Simulation summary

DFT-LDA predicts that a sheet of HRhS2 in Pmn21 (2 layers) (remark: doubtful) has a hole effective mass (harmonic mean over directions) of 1.102 m_0.
r2SCAN+D3(BJ) predicts that a nanosheet of gamma-InSe (2L) has a hole effective mass (harmonic mean over directions) of 3.027 m_0.
DFT-LDA gives Bi$_{2}$SeO$_{6}$ in Ccce (remark: doubtful) a hole effective mass (harmonic mean over directions) of 1.351 m_0.
optPBE-vdW predicts that Cs$_{2}$TlVSe$_{4}$ in I$\bar{4}$2m (remark: doubtful) has a hole effective mass (harmonic mean over directions) of 1.595 m_0.
SCAN+rVV10 predicts that Mg$_{3}$Al$_{2}$SiO$_{8}$ in Cm has a hole effective mass (harmonic mean over directions) of 3.494 m_0.
MGGAC predicts that Na$_{4}$InRh$_{3}$Se$_{8}$ in R$\bar{3}$m has a hole effective mass (harmonic mean over directions) of 0.804 m_0.
HSE06+D3(BJ) gives HfZrS$_{6}$ in Pm a hole effective mass (harmonic mean over directions) of 0.642 m_0 and a mixing energy relative to HfS$_{3}$ and ZrS$_{3}$ in the P21/m structure of 0.553 meV atom⁻¹.
r2SCAN+D4+SOC gives CsHg2GaTe4 in I222 a hole effective mass (harmonic mean over directions) of 0.803 m_0.